MgSi2B12 (Pnma) by r²SCAN → hole eff. mass (b direction) 0.79 m_0, hole eff. mass (a direction) 1.7 m_0, hole effective mass along c 7.0 m_0